Te4As3PO2 [No. 8] / r²SCAN+D3(BJ) / me*: 0.22 m₀
ZrPdSi [No. 62], biaxial ε∥ = +4.5%, (001) plane / HISS / volume per atom: 17 Å³/atom
Ir2Co3Rh [No. 25] / DFT (PBEsol) / reflectance R at λ = 589 nm: 74.50 % / optical constant n at 589 nm: 2.880 / extinction coefficient κ (λ = 589 nm): 5.489 / optical constant n at 193 nm: 1.052 / extinction coefficient κ (λ = 193 nm): 1.947
V3B2 [No. 127], +1.6% (001) biaxial strain, out-of-plane dimension fixed / DFT (r2SCAN) / optical constant n at 589 nm: 3.614
ordered In0.6Sc0.4N [No. 12] / PET-OMAD-S (machine-learned potential) / volume per atom: 12 Å³/atom
Y2CoNi3Si4 [No. 115] / DFT (PBEsol) / unit-cell edge length a: 3.886 Å / c lattice constant: 9.502 Å / ρ: 6.077 g/cc / mean nearest-neighbour (NN) spacing: 2.432 Å / shortest Y–neighbor distance in the first coordination shell: 2.976 Å / longest Y–neighbour distance in the first coordination sphere: 3.081 Å
Zn3S2Te [No. 186] / GAM / hole effective mass mh* harmonically averaged over directions: 0.345 m₀
Ti2AsPSe8 [No. 12] / r²SCAN+D3(BJ) / calculated E_gap: 0.0 eV
ordered Sc0.4In0.4Ga0.2N [No. 160], under an applied pressure of 20 GPa / DFT (PBEsol) / calculated E_gap: 1.8 eV
Rb2CuNiCl6 [No. 164], biaxial ε∥ = +2%, (0001) plane / MGGAC (remark: doubtful: the average over energy may be far from the value at the Fermi level itself, and can even change the other way) / N(E) within ~0.2 eV of EF: 0.508 states/eV per atom
HfZrMo4O16 [Pm], +1.6% biaxial strain in the (001) plane / CAM-B3LYP / calculated E_gap: 8.0 eV
ordered NbW0.8Mo0.2 [No. 123] / hybrid DFT (HSE06) / formation energy: -0.1 eV per atom